[r²SCAN] RbCO2N5 [#9]: field gradient Vzz (Rb) = 1.19 ×10²¹ V/m², field gradient's asymmetry (Rb) = 0.46, quadrupole coupling size (Rb) = 3.83 MHz, highest NQR line (Rb) = 1.98 MHz, field gradient Vzz (C) = 1.59 ×10²¹ V/m², field gradient's asymmetry (C) = 0.15
[r²SCAN+rVV10] KSr2SbCl8 [#10]: field gradient Vzz (K) = 1.93 ×10²¹ V/m², field gradient's asymmetry (K) = 0.84, quadrupole coupling size (K) = 2.81 MHz, highest NQR line (K) = 1.56 MHz, field gradient Vzz (Sr) = 3.08 ×10²¹ V/m², field gradient's asymmetry (Sr) = 0.86
[r²SCAN] AgAu6Ga2 [#38]: field gradient Vzz (Ag) = -4.58 ×10²¹ V/m², field gradient's asymmetry (Ag) = 0.28, field gradient Vzz (Ga) = 2.84 ×10²¹ V/m², field gradient's asymmetry (Ga) = 0.84, quadrupole coupling size (Ga) = 11.7 MHz, highest NQR line (Ga) = 6.51 MHz
[r²SCAN] Pd4SnSb [#12]: field gradient Vzz (Sn) = 21.0 ×10²¹ V/m², field gradient's asymmetry (Sn) = 0.64, field gradient Vzz (Sb) = 16.8 ×10²¹ V/m², field gradient's asymmetry (Sb) = 0.70, quadrupole coupling size (Sb) = 221 MHz, highest NQR line (Sb) = 61.3 MHz
[r²SCAN] GdNi2SiH [#63]: field gradient Vzz (Gd) = -12.1 ×10²¹ V/m², field gradient's asymmetry (Gd) = 0.97, quadrupole coupling size (Gd) = 373 MHz, highest NQR line (Gd) = 214 MHz, field gradient Vzz (Ni) = -1.20 ×10²¹ V/m², field gradient's asymmetry (Ni) = 0.55
[r²SCAN] YCoAl [P-62m]: field gradient Vzz (Y) = 2.71 ×10²¹ V/m², field gradient's asymmetry (Y) = 0.58, field gradient Vzz (Al) = 0.94 ×10²¹ V/m², field gradient's asymmetry (Al) = 0.05, quadrupole coupling size (Al) = 3.33 MHz, highest NQR line (Al) = 0.997 MHz
[r²SCAN] Ba2InO3F [#129]: field gradient Vzz (In) = 7.56 ×10²¹ V/m², field gradient's asymmetry (In) = 0.00, quadrupole coupling size (In) = 141 MHz, highest NQR line (In) = 23.5 MHz, field gradient Vzz (F) = 0.022 ×10²¹ V/m², field gradient's asymmetry (F) = 0.00
[r²SCAN+U+rVV10] Tl2VBr5Cl [I4mm]: field gradient Vzz (Tl) = -2.77 ×10²¹ V/m², field gradient's asymmetry (Tl) = 0.60, field gradient Vzz (V) = 5.47 ×10²¹ V/m², field gradient's asymmetry (V) = 0.00, quadrupole coupling size (V) = 6.88 MHz, highest NQR line (V) = 1.47 MHz
[r²SCAN] Ba3TeO6 (barium orthotellurate) [#14]: field gradient Vzz (Te) = -0.81 ×10²¹ V/m², field gradient's asymmetry (Te) = 0.90
[r²SCAN+U] K3MoF8 [#15]: field gradient Vzz (Mo) = -12.4 ×10²¹ V/m², field gradient's asymmetry (Mo) = 0.35, quadrupole coupling size (Mo) = 6.58 MHz, highest NQR line (Mo) = 1.93 MHz
[r²SCAN] CaYCu2 [#38]: field gradient Vzz (Ca) = -0.60 ×10²¹ V/m², field gradient's asymmetry (Ca) = 0.80, quadrupole coupling size (Ca) = 0.593 MHz, highest NQR line (Ca) = 0.119 MHz, field gradient Vzz (Y) = 3.59 ×10²¹ V/m², field gradient's asymmetry (Y) = 0.76
[r²SCAN] InZrTe [#129]: field gradient Vzz (In) = -12.3 ×10²¹ V/m², field gradient's asymmetry (In) = 0.00, quadrupole coupling size (In) = 230 MHz, highest NQR line (In) = 38.3 MHz, field gradient Vzz (Zr) = -3.21 ×10²¹ V/m², field gradient's asymmetry (Zr) = 0.00
[r²SCAN+U] HfVF6 [#225]: field gradient Vzz (Hf) = -0.019 ×10²¹ V/m², field gradient's asymmetry (Hf) = 0.00, quadrupole coupling size (Hf) = 1.52 MHz, highest NQR line (Hf) = 0.327 MHz, field gradient Vzz (V) = 0.008 ×10²¹ V/m², field gradient's asymmetry (V) = 0.00
[r²SCAN+rVV10] LiBe2AlTe4 [#121]: field gradient Vzz (Te) = -26.1 ×10²¹ V/m², field gradient's asymmetry (Te) = 0.44
[r²SCAN] Hf3Re2Tl [#123]: field gradient Vzz (Re) = 16.6 ×10²¹ V/m², field gradient's asymmetry (Re) = 0.00, quadrupole coupling size (Re) = 779 MHz, highest NQR line (Re) = 234 MHz, field gradient Vzz (Tl) = -4.48 ×10²¹ V/m², field gradient's asymmetry (Tl) = 0.00
[r²SCAN] Li3Y3ZrSe8 [#166]: field gradient Vzz (Li) = 0.012 ×10²¹ V/m², field gradient's asymmetry (Li) = 0.16, quadrupole coupling size (Li) = 0.012 MHz, highest NQR line (Li) = 0.006 MHz, field gradient Vzz (Y) = 1.11 ×10²¹ V/m², field gradient's asymmetry (Y) = 0.25
[r²SCAN+rVV10] C10H17IO5 [P21]: field gradient Vzz (I) = 102 ×10²¹ V/m², field gradient's asymmetry (I) = 0.02, quadrupole coupling size (I) = 1704 MHz, highest NQR line (I) = 511 MHz
[r²SCAN] Ti2Ni [#227]: field gradient Vzz (Ni) = 3.24 ×10²¹ V/m², field gradient's asymmetry (Ni) = 0.00, quadrupole coupling size (Ni) = 12.7 MHz, highest NQR line (Ni) = 6.35 MHz
[r²SCAN] Mg14ZnSn [#38]: field gradient Vzz (Zn) = 1.84 ×10²¹ V/m², field gradient's asymmetry (Zn) = 0.17, quadrupole coupling size (Zn) = 5.44 MHz, highest NQR line (Zn) = 1.62 MHz, field gradient Vzz (Sn) = 5.85 ×10²¹ V/m², field gradient's asymmetry (Sn) = 0.33
[r²SCAN] Zr3CoGa [#12]: field gradient Vzz (Co) = 3.43 ×10²¹ V/m², field gradient's asymmetry (Co) = 0.18, quadrupole coupling size (Co) = 34.9 MHz, highest NQR line (Co) = 7.44 MHz, field gradient Vzz (Ga) = -1.13 ×10²¹ V/m², field gradient's asymmetry (Ga) = 0.95
[r²SCAN] Zr3BP [#63]: field gradient Vzz (B) = 0.36 ×10²¹ V/m², field gradient's asymmetry (B) = 0.39, quadrupole coupling size (B) = 0.358 MHz, highest NQR line (B) = 0.183 MHz, field gradient Vzz (P) = -2.73 ×10²¹ V/m², field gradient's asymmetry (P) = 0.29
[r²SCAN] Y2Ta3Ge4 [#14]: field gradient Vzz (Y) = -2.68 ×10²¹ V/m², field gradient's asymmetry (Y) = 0.33
[r²SCAN+rVV10] K2Sc2Sb2S [#139]: field gradient Vzz (K) = -1.02 ×10²¹ V/m², field gradient's asymmetry (K) = 0.00, quadrupole coupling size (K) = 1.49 MHz, highest NQR line (K) = 0.745 MHz, field gradient Vzz (Sc) = -3.90 ×10²¹ V/m², field gradient's asymmetry (Sc) = 0.85
[r²SCAN+U] Ba2NiRuO6 [#194]: field gradient Vzz (Ni) = -0.66 ×10²¹ V/m², field gradient's asymmetry (Ni) = 0.00, quadrupole coupling size (Ni) = 2.57 MHz, highest NQR line (Ni) = 1.29 MHz, field gradient Vzz (Ru) = 1.26 ×10²¹ V/m², field gradient's asymmetry (Ru) = 0.00